{"formula": "substitutional tungsten (W_Hf) near the interface in an amorphous HfO2-on-SiO2 stack, both layers amorphous", "case": "z = 0.3 Å into a-HfO2 (z = 0 at interface 2), bonding neighbors: 7 O", "xc": "r2SCAN meta-GGA", "remark": "one site in one model; shallow levels aren't counted; includes a wider rearrangement of the stack", "stable defect charge at E_F − E_V = 0, with E_V that of a-HfO2 [e]": 2, "q(E_F = E_CBM), a-HfO2 [e]": -3}
{"formula": "rock-salt MgO", "case": "C-for-O substitution (C_O), total magnetic moment 3 μB for q = +1 and 2 μB for q = 0", "xc": "HISS", "remark": "the carrier changes its orbital on the way; such barriers missed their lab check, and real ones can be far lower", "activation barrier for capture of an electron at charge +1, Marcus model [eV]": 2.23, "classical hole capture barrier at charge 0 from the configuration coordinate diagram [eV]": 0.70, "Marcus hole-capture barrier, q = 0 [eV]": 0.62}
{"formula": "reaction NiCp2* + H* → Ni(Cp)* + CpH* on Al-terminated Ni2Al3(10-11)", "xc": "RPBE//rev-vdW-DF2", "remark": "the path may rise further; only an estimate, as no saddle converged", "E_TS − E_IS, with the reactants adsorbed separately as the initial state [eV]": 2.11}
{"formula": "am-HfO2 with a surface OH concentration of 6.7 per nm²", "case": "C atom (bonded to 3 H and O; one of 4 alike) of intact adsorbed Ti(OMe)4, at a coverage of 0.84/nm²", "xc": "r²SCAN ΔSCF on r²SCAN+rVV10 geometries", "remark": "not checked against measurements; one small patch, and a learned potential made the glass; a bond of the surface opens", "core-level C 1s binding-energy shift (relative to C bonded to 3 H and O in gaseous Ti(OMe)4) [eV]": -1.33, "initial-state part of the C 1s shift (relative to C bonded to 3 H and O in gaseous Ti(OMe)4) [eV]": 0.08, "final-state (screening) part of the C 1s shift (relative to C bonded to 3 H and O in gaseous Ti(OMe)4) [eV]": -1.41}
{"formula": "4H-SiC", "sg": "P63mc", "case": "O–S defect pair (O_C–S_C), 4H polytype, charge +1, spin 1/2, on the hexagonal site of C and the hexagonal site of C, about C1 symmetry, nucleus: C with 4 Si at 1.88 to 1.89 Å, 4.73 Å from the atom with the most spin", "xc": "r²SCAN on HSE06 geometries", "remark": "probably depends on the cell's size; sensitive to the k-mesh", "spin-up minus spin-down electron count in the atom's Voronoi cell [electrons]": 0.011}
{"formula": "Ge(100)-2×1 with the dangling bond of every dimer atom saturated by one H", "case": "etch step (*Ge)2(*GeH)Ge• + COF2(g) → (*Ge)2(*GeH)GeF + COF(g) (the dangling bond taking F from COF2), periodic slab with a lateral area of 1.28 nm²", "xc": "transition-state theory on rev-vdW-DF2//r²SCAN+rVV10", "remark": "r2SCAN+rVV10 missed its lab check on barriers; semilocal DFT tends to lower or remove radicals' barriers", "log10 of the elementary-step rate per free surface site in s⁻¹ from the gas at p = 1 Torr and T = 25 °C": -11.7, "log10 of the elementary-step rate per free surface site in s⁻¹ from the gas at p = 1 Torr and T = 250 °C": -5.5, "log10 of the elementary-step rate per free surface site in s⁻¹ from the gas at p = 1 Torr and T = 600 °C": -1.9, "log₁₀ of the surface reaction rate constant k (s⁻¹) from the adsorbed state at 25 °C": -4.0, "log₁₀ of the surface reaction rate constant k (s⁻¹) from the adsorbed state at 250 °C": 3.1}
{"formula": "transition state in the aqueous oxidation of the Si-As bond of SiH2(OH)-AsH2 (a cluster model of arsenic-doped silicon) by ClO⁻", "case": "3 further explicit waters, etchant at 1 mol/L, one-step oxidation; at this point: Si-O forms, As-O forms, Si-As breaks and O-Cl breaks", "xc": "B3LYP-D4/C-PCM", "d(Si–As) for the bond to the leaving group [Å]": 2.387, "magnitude of the imaginary vibrational frequency [cm⁻¹]": 99, "incipient Si–O bond length [Å]": 2.334, "angle θ between the incipient bond and the bond to the leaving group (LG) [°]": 81}
{"formula": "reaction cod* → cyclo[CCH2CH2CHCHCH2CH2CH]* + H* on Al/Cu-terminated θ-CuAl2(101)", "case": "cod: 1,5-cyclooctadiene", "xc": "rev-vdW-DF2", "stretched C-H bond length in the TS geometry (bond breaking) [Å]": 1.49, "imaginary frequency of the transition state (magnitude, rigid slab) [cm⁻¹]": 893, "net Bader charge of the adsorbate at the transition state [e]": -1.01, "E_ZPE(TS) − E_ZPE(IS) [eV]": -0.17}
{"formula": "Nb", "sg": "Im-3m", "case": "F trapped at a vacancy, F next to 5 Nb", "xc": "r2SCAN meta-GGA", "Bader charge on F [e]": -0.84, "QTAIM atomic basin volume of F [Å^3]": 10.0}
{"formula": "diamond (C)", "case": "Ge–O defect pair (Ge_C–O_C), charge -1, spin 1/2, about C1 symmetry, nucleus: C with 3 C at 1.48 to 1.49 Å, with the most spin", "xc": "r²SCAN on HSE06 geometries", "spin-up minus spin-down electron count in the atom's Voronoi cell [electrons]": 0.618}
{"formula": "alpha-Al2O3", "sg": "R-3c", "case": "Cl–Ge defect pair (Cl_O–Ge_Al), charge -1, spin 1/2, about C1 symmetry, nucleus: O with 3 Al at 1.78 to 1.88 Å, 2.87 Å from the atom with the most spin", "xc": "r²SCAN on HSE06 geometries", "remark": "in a test radical the isotropic part was over 25% off the all-electron value", "Fermi contact hyperfine coupling a_iso of ¹⁷O [MHz]": -13.2, "¹⁷O dipolar hyperfine coupling T (A∥ = a_iso + 2T) [MHz]": -3.03}
{"formula": "W2N", "sg": "I41/amd", "case": "free-standing 0.43 nm thick (100) film, 2 atomic layers", "xc": "r2SCAN meta-GGA", "g(E_F), electronic density of states per atom at the Fermi level [states/(eV atom)]": 0.731}
{"formula": "bare Ni(111)", "case": "ordered monolayer of the carboxylic acid C12H25NO2 (R-COOH → RCOO* + ½ H2, R = 11-aminoundecyl), 4.81 molecules per nm², 1 per cell", "xc": "BEEF-vdW on rev-vdW-DF2 geometries", "remark": "not checked against measurements; uncertain by about 0.2 μB", "change in spin moment of the ferromagnetic slab upon adsorption [μB per molecule]": 0.2}
{"formula": "*CCHCHCO → *CCHCHC + *O over Ir(100)", "xc": "RPBE//rev-vdW-DF2", "transition-state energy relative to the adsorbed reactant [eV]": 1.36}
{"formula": "single Ru adatom at a square-microfaceted A step of Ru(0001) whose edge has Mn in every third site", "xc": "transition-state theory on RPBE with PBEsol's prefactor", "remark": "the same calculation in r2SCAN+rVV10 missed its lab check on barriers; the added element's arrangement is assumed", "single-path hop rate of a step-attached adatom along the step foot at 25 °C [s⁻¹]": 4.5e-10, "single-path hop rate of a step-attached adatom along the step foot at 100 °C [s⁻¹]": 1.2e-05, "single-path hop rate of a step-attached adatom along the step foot at 250 °C [s⁻¹]": 1.3, "single-path hop rate of a step-attached adatom along the step foot at 400 °C [s⁻¹]": 840}
{"formula": "the aqueous oxidation of the Si-Si bond of SiH(OSiH3)2-SiH3 (a cluster model of silicon's native oxide) by ClO⁻", "case": "3 further explicit waters, etchant at 1 mol/L, multistep oxidation", "xc": "ωB97M-V/SMD//B3LYP-D4", "remark": "this method missed its lab check", "electronic complexation energy (reactant complex minus separated reactants) [kJ mol⁻¹]": -41.9, "electronic energy of TS1 (Si–O bond formation) relative to the isolated reactants [kJ mol⁻¹]": -39.7, "E_el(adduct intermediate) − E_el(separated reactants) [kJ mol⁻¹]": -59.6, "electronic energy of the second transition state relative to the separated reactants (Si-O forms, Si-Si breaks and O-Cl breaks) [kJ/mol]": -43.6, "electronic energy of the product complex relative to the isolated reactants [kJ mol⁻¹]": -587.1}
{"formula": "indium gallium oxide (amorphous, 1 In per 5 Ga)", "case": "Ga atom (bonded to 5 O at 1.82 to 2.15 Å), no defects, quench #4", "xc": "r2SCAN meta-GGA", "remark": "such values missed their lab check; a learned potential made the glass", "⁷¹Ga NMR quadrupolar coupling parameter C_Q [MHz]": -25.5, "asymmetry parameter of the nuclear quadrupole interaction": 0.62}
{"formula": "wurtzite CdSe", "case": "Au interstitial defect (Au_i), atoms exchanged with reservoirs of the pure elements", "xc": "HSE06 hybrid DFT", "remark": "a lower state may be missing; not checked against measurements", "formation energy for E_F in the middle of the band gap [eV]": 1.01, "most stable charge state with the Fermi level at midgap [e]": 1, "defect formation energy ΔH_D,q (q = +1, E_F = E_V) [eV]": 0.21}
{"formula": "Cl dopant at the O site of amorphous Ga-Zn-O with cation ratio Ga:Zn = 5:1", "case": "O site originally coordinated by three Ga at 1.79, 1.88 and 1.91 Å, Fermi level at the CBM, relative to ½Cl2 and ½O2", "xc": "DD-PBE0", "remark": "a learned potential made the glass; not checked against measurements; one site in one model; the ion has left its site, so it's more like an interstitial near a neutral vacancy", "E_form, charge state -1 [eV]": 1.54}
{"formula": "bare tetragonal SrTiO3(001), SrO-ended", "case": "ordered monolayer of the carboxylic acid C7H6O2 (R-COOH → RCOO* + H*, R = phenyl, H* on a surface anion), coverage 2.2 molecules nm⁻², 2 per surface cell", "xc": "optB88-vdW on rev-vdW-DF2 geometries", "remark": "not checked against measurements", "energy change per molecule on reaction of the gas with the uncoated surface (negative if energy is released) [eV]": -2.92}
{"formula": "amorphous mixed oxide of indium, gallium and zinc in the atomic proportions 5:1:6", "case": "O atom (bonded to 1 In and 3 Zn at 1.95 to 2.29 Å), no defects, quench #5", "xc": "r2SCAN meta-GGA", "remark": "such values missed their lab check; a learned potential made the glass", "¹⁷O QCC (C_Q) [MHz]": 3.82, "asymmetry parameter of the nuclear quadrupole interaction": 0.46}
{"formula": "indium zinc oxide (amorphous, 2 In per 1 Zn)", "case": "In atom (with a share of the trapped electrons; neighbours O at 2.12, 2.15, 2.28 and 2.56 Å; nearest metal In at 2.97 Å; 4.5 Å from the defect) at interstitial H (charge -1; as a hydroxyl; nearest metals Zn at 2.5 Å, Zn at 2.6 Å, In at 2.7 Å, In at 2.8 Å and In at 2.9 Å)", "xc": "r²SCAN ΔSCF", "remark": "not checked against measurements; a learned potential made the glass; metals trap two of the electrons, and in HSE06 such forms are almost never as stable as charge +1; includes a lasting rearrangement of the glass; without the cell's charged background, about 0.2 eV higher per unit of positive charge", "In 3d chemical shift in binding energy, referenced to the average of all In sites in the defect-free film [eV]": 0.17}
{"formula": "ordered Hf0.5Zr0.5O2", "sg": "Pc", "case": "Sr-for-Hf substitution (Sr_Hf), total magnetic moment 1 μB for q = +1 and 0 μB for q = 0", "xc": "DD-r²SCAN", "remark": "the same atoms are lower as another defect; such barriers missed their lab check, and real ones can be far lower", "classical electron-capture energy barrier from the crossing of the configuration-coordinate curves, initial charge +1 [eV]": 2.41}
{"formula": "a free-standing (001) film of 6 cation layers cut from anatase (I41/amd) TiO2", "case": "2×2 cell, with 6 HF taken up on each face per 57 Å² cell", "xc": "r²SCAN+rVV10", "remark": "not checked against measurements; some molecules are loosely bound and turn easily; sensitive to the arrangement of H", "Δ(E_vac − E_VBM) relative to the bare film (bulk VBM, mean of the two faces) [eV]": 1.01}